Calculated properties

We ran harmonic transition-state theory on optB88-vdW//rev-vdW-DF2 on CNH* → NH* + C* on N/Ti-terminated TiN(100) (remark: the same calculation in rev-vdW-DF2 missed its lab check on barriers) and found that its log10 of the forward rate constant in s⁻¹ (200 °C) is -1.1, its log10 of the forward rate constant in s⁻¹ (300 °C) is 1.5, its log10 of the forward rate constant in s⁻¹ (400 °C) is 3.3 and its log10 of the backward rate constant in s⁻¹ (300 °C, per site at unit coverages) is 7.4.
We ran harmonic transition-state theory on rev-vdW-DF2 on the reaction AlCpI* → AlI* + (Cp)* on Al-terminated Al3Ti(110) (remark: this method missed its lab check on barriers) and found that its log10 of the forward rate constant in s⁻¹ (200 °C) is 6.9, its log10 of the forward rate constant in s⁻¹ (300 °C) is 7.9, its log10 of the forward rate constant in s⁻¹ (400 °C) is 8.6 and its log10 of the backward rate constant in s⁻¹ (300 °C, per site at unit coverages) is 10.7.
We ran harmonic transition-state theory on optB88-vdW//rev-vdW-DF2 on conversion of the ring substituent C(C)(CH) to C(C)2 in adsorbed cyclo[C(C(C)(CH))CCC(CH3)(O)CHCH], with release of H* onto Ru(10-11) (remark: the same calculation in rev-vdW-DF2 missed its lab check on barriers) and found that its log10 of the forward rate constant in s⁻¹ (200 °C) is 3.7, its log10 of the forward rate constant in s⁻¹ (300 °C) is 5.3, its log10 of the forward rate constant in s⁻¹ (400 °C) is 6.5 and its log10 of the backward rate constant in s⁻¹ (300 °C, per site at unit coverages) is 7.2.
We ran harmonic transition-state theory on r2SCAN+rVV10//rev-vdW-DF2 on NCCN* → 2 CN* on Rh(211) (remark: the same calculation in rev-vdW-DF2 missed its lab check on barriers; the slab's lower magnetic state isn't used) and found that its log10 of the forward rate constant in s⁻¹ (200 °C) is 10.1, its log10 of the forward rate constant in s⁻¹ (300 °C) is 10.5, its log10 of the forward rate constant in s⁻¹ (400 °C) is 10.9 and its log10 of the backward rate constant in s⁻¹ (300 °C, per site at unit coverages) is -6.9.
We ran harmonic transition-state theory on r2SCAN+rVV10//rev-vdW-DF2 on the reaction SiF2CH3* → CH3* + SiF2* on Si-terminated IrSi(011) (axes b < a < c) (remark: the same calculation in rev-vdW-DF2 missed its lab check on barriers) and found that its log10 of the forward rate constant in s⁻¹ (200 °C) is 6.6, its log10 of the forward rate constant in s⁻¹ (300 °C) is 7.7, its log10 of the forward rate constant in s⁻¹ (400 °C) is 8.5 and its log10 of the backward rate constant in s⁻¹ (300 °C, per site at unit coverages) is 1.8.
We ran harmonic transition-state theory on r2SCAN+rVV10//rev-vdW-DF2 on the decomposition of adsorbed CNH2 to adsorbed CNH and adsorbed H on silicon-terminated TiSi(210) (indexed with b < c < a) (remark: the same calculation in rev-vdW-DF2 missed its lab check on barriers) and found that its log10 of the forward rate constant in s⁻¹ (200 °C) is 2.6, its log10 of the forward rate constant in s⁻¹ (300 °C) is 4.5, its log10 of the forward rate constant in s⁻¹ (400 °C) is 5.9 and its log10 of the backward rate constant in s⁻¹ (300 °C, per site at unit coverages) is 6.4.
We ran harmonic transition-state theory on r2SCAN+rVV10//rev-vdW-DF2 on the loss of F from Al(CH3CH(CH2)CH3)3F* to form Al(CH3CH(CH2)CH3)3* + F* on the IrAl(110) facet with a mixed aluminum–iridium top layer (remark: the same calculation in rev-vdW-DF2 missed its lab check on barriers; a bond is so stretched that an adsorbate may be little more than its pieces; the barrier may be far too high, as the path may not begin at the reactant's lowest pose) and found that its log10 of the forward rate constant in s⁻¹ (200 °C) is 1.4, its log10 of the forward rate constant in s⁻¹ (300 °C) is 3.4 and its log10 of the forward rate constant in s⁻¹ (400 °C) is 4.8.
When the dissociation of adsorbed SiH3OH into adsorbed SiH2OH and H on Mo(110) is calculated with harmonic transition-state theory on rev-vdW-DF2 (remark: this method missed its lab check on barriers; it probably has a faster way to split), the log10 of the forward rate constant in s⁻¹ (200 °C) is 10.8, the log10 of the forward rate constant in s⁻¹ (300 °C) is 11.0, the log10 of the forward rate constant in s⁻¹ (400 °C) is 11.2, the log10 of the backward rate constant in s⁻¹ (300 °C, per site at unit coverages) is 7.7 and the log10 of the reaction probability per collision from the gas (300 °C) is 0.0.
We ran harmonic transition-state theory on r2SCAN+rVV10//rev-vdW-DF2 on the reaction SiH2N(C(CH3)(NCH(CH3)2))(CH(CH3)2)* → iPr-amd* + SiH2* on Si-terminated CoSi2(111) (iPr-amd: N,N'-diisopropylacetamidinate) (remark: the same calculation in rev-vdW-DF2 missed its lab check on barriers) and found that its log10 of the forward rate constant in s⁻¹ (200 °C) is 6.2, its log10 of the forward rate constant in s⁻¹ (300 °C) is 7.3, its log10 of the forward rate constant in s⁻¹ (400 °C) is 8.2 and its log10 of the backward rate constant in s⁻¹ (300 °C, per site at unit coverages) is 5.5.
When the reaction Rh(CH3C(CH2)CH3)F5* → RhF5* + CH3C(CH2)CH3* on Al/Rh-terminated RhAl(110) is calculated with harmonic transition-state theory on RPBE//rev-vdW-DF2 (remark: only an estimate, as no saddle converged), the log10 of the forward rate constant in s⁻¹ (200 °C) is 8.7, the log10 of the forward rate constant in s⁻¹ (300 °C) is 9.5, the log10 of the forward rate constant in s⁻¹ (400 °C) is 10.1 and the log10 of the backward rate constant in s⁻¹ (300 °C, per site at unit coverages) is 3.1.
When the dissociation of adsorbed CH2CHO into adsorbed CH2CO and H on Ir(111) is calculated with harmonic transition-state theory on optB88-vdW//rev-vdW-DF2 (remark: the same calculation in rev-vdW-DF2 missed its lab check on barriers), the log10 of the forward rate constant in s⁻¹ (200 °C) is 11.1, the log10 of the forward rate constant in s⁻¹ (300 °C) is 11.4, the log10 of the forward rate constant in s⁻¹ (400 °C) is 11.6 and the log10 of the backward rate constant in s⁻¹ (300 °C, per site at unit coverages) is 8.0.
When the reaction MoO2Cl2* + H* → MoO2Cl* + HCl* on Mo/N-terminated β-Mo2N(001) is calculated with harmonic transition-state theory on optB88-vdW//rev-vdW-DF2 (remark: the same calculation in rev-vdW-DF2 missed its lab check on barriers; probably too high; only an estimate, as no saddle converged), the log10 of the forward rate constant in s⁻¹ (200 °C, per site at unit coverages) is -11.4, the log10 of the forward rate constant in s⁻¹ (300 °C, per site at unit coverages) is -6.8, the log10 of the forward rate constant in s⁻¹ (400 °C, per site at unit coverages) is -3.5 and the log10 of the backward rate constant in s⁻¹ (300 °C, per site at unit coverages) is 11.8.
When the dissociation of adsorbed CH3NCH2O into adsorbed CH3NCHO and H on Cu(111) is calculated with harmonic transition-state theory on r2SCAN+rVV10//rev-vdW-DF2 (remark: the same calculation in rev-vdW-DF2 missed its lab check on barriers), the log10 of the forward rate constant in s⁻¹ (200 °C) is 7.6, the log10 of the forward rate constant in s⁻¹ (300 °C) is 8.7, the log10 of the forward rate constant in s⁻¹ (400 °C) is 9.5 and the log10 of the backward rate constant in s⁻¹ (300 °C, per site at unit coverages) is 0.2.
We ran harmonic transition-state theory on rev-vdW-DF2 on the reaction CCCCC* → CCC* + C2* on Si-terminated C54-TiSi2(111) (remark: this method missed its lab check on barriers; the surface itself rearranges; a much lower path may exist) and found that its log10 of the forward rate constant in s⁻¹ (200 °C) is -0.3, its log10 of the forward rate constant in s⁻¹ (300 °C) is 2.2, its log10 of the forward rate constant in s⁻¹ (400 °C) is 4.0 and its log10 of the backward rate constant in s⁻¹ (300 °C, per site at unit coverages) is 4.7.
When the reaction CoCp(CO)2* + O* → CoCp(CO)* + CO2* on Co(0001) is calculated with harmonic transition-state theory on RPBE//rev-vdW-DF2 (remark: only an estimate, as no saddle converged), the log10 of the forward rate constant in s⁻¹ (200 °C, per site at unit coverages) is 6.5, the log10 of the forward rate constant in s⁻¹ (300 °C, per site at unit coverages) is 7.7, the log10 of the forward rate constant in s⁻¹ (400 °C, per site at unit coverages) is 8.6 and the log10 of the backward rate constant in s⁻¹ (300 °C, per site at unit coverages) is 4.3.
We ran harmonic transition-state theory on RPBE//rev-vdW-DF2 on the reaction CH2C* → CH2* + C* on Si-terminated hexagonal MoSi2(10-11) (remark: no saddle was found on the path) and found that its log10 of the forward rate constant in s⁻¹ (200 °C) is -3.2, its log10 of the forward rate constant in s⁻¹ (300 °C) is -0.3, its log10 of the forward rate constant in s⁻¹ (400 °C) is 1.8 and its log10 of the backward rate constant in s⁻¹ (300 °C, per site at unit coverages) is -0.5.
We ran harmonic transition-state theory on optB88-vdW//rev-vdW-DF2 on the reaction Al(CH3)Cl* → AlCl* + CH3* on Al-terminated γ-TiAl(110) (remark: the same calculation in rev-vdW-DF2 missed its lab check on barriers) and found that its log10 of the forward rate constant in s⁻¹ (200 °C) is 7.8, its log10 of the forward rate constant in s⁻¹ (300 °C) is 8.6, its log10 of the forward rate constant in s⁻¹ (400 °C) is 9.1 and its log10 of the backward rate constant in s⁻¹ (300 °C, per site at unit coverages) is 11.1.
We ran harmonic transition-state theory on r2SCAN+rVV10//rev-vdW-DF2 on the reaction SiF2N(CH3)2* → N(CH3)2* + SiF2* on Si-terminated tetragonal WSi2(112) (remark: the same calculation in rev-vdW-DF2 missed its lab check on barriers) and found that its log10 of the forward rate constant in s⁻¹ (200 °C) is 4.4, its log10 of the forward rate constant in s⁻¹ (300 °C) is 5.9, its log10 of the forward rate constant in s⁻¹ (400 °C) is 7.0 and its log10 of the backward rate constant in s⁻¹ (300 °C, per site at unit coverages) is 8.5.
When the decomposition of surface-bound Ru(C2H4)Cl3 to surface-bound RuCl3 and C2H4 on aluminum-terminated RuAl(100) is calculated with harmonic transition-state theory on rev-vdW-DF2 (remark: this method missed its lab check on barriers; the program warned about an electronic state), the log10 of the forward rate constant in s⁻¹ (200 °C) is -0.9, the log10 of the forward rate constant in s⁻¹ (300 °C) is 1.8 and the log10 of the forward rate constant in s⁻¹ (400 °C) is 3.7.
When the dissociation step *SiH2CH3 → *CH3 + *SiH2 on the (110) facet of W is calculated with harmonic transition-state theory on RPBE//rev-vdW-DF2, the log10 of the forward rate constant in s⁻¹ (200 °C) is 0.1, the log10 of the forward rate constant in s⁻¹ (300 °C) is 2.3, the log10 of the forward rate constant in s⁻¹ (400 °C) is 3.9 and the log10 of the backward rate constant in s⁻¹ (300 °C, per site at unit coverages) is 3.9.
When the RuO(OH)* → RuO* + OH* step on ruthenium/silicon-terminated CsCl-type RuSi(110) is calculated with harmonic transition-state theory on rev-vdW-DF2 (remark: this method missed its lab check on barriers), the log10 of the forward rate constant in s⁻¹ (200 °C) is 4.0, the log10 of the forward rate constant in s⁻¹ (300 °C) is 5.6, the log10 of the forward rate constant in s⁻¹ (400 °C) is 6.7 and the log10 of the backward rate constant in s⁻¹ (300 °C, per site at unit coverages) is 7.1.
We ran harmonic transition-state theory on optB88-vdW//rev-vdW-DF2 on Al(C2H5)3(ads) → Al(C2H5)2(ads) + C2H5(ads) on mixed-terminated (Al/Co) CoAl(110) (remark: the same calculation in rev-vdW-DF2 missed its lab check on barriers; no saddle, as the path falls straight to the products) and found that its log10 of the forward rate constant in s⁻¹ (200 °C) is 13.0, its log10 of the forward rate constant in s⁻¹ (300 °C) is 12.9, its log10 of the forward rate constant in s⁻¹ (400 °C) is 12.8, its log10 of the backward rate constant in s⁻¹ (300 °C, per site at unit coverages) is 9.2 and its log10 of the reaction probability per collision from the gas (300 °C) is 0.0.